Calculated properties

Formula, Space group, System, Functional, Density of electronic states g(E) within roughly 0.2 eV on either side of the Fermi level [states/eV per atom], Average Fermi velocity [10⁵ m/s]
cubic La3Tl, "Pm-3m, no. 221", "+2.4% biaxial strain in the (001) plane, other dimensions held", MS2, 1.416, 2.684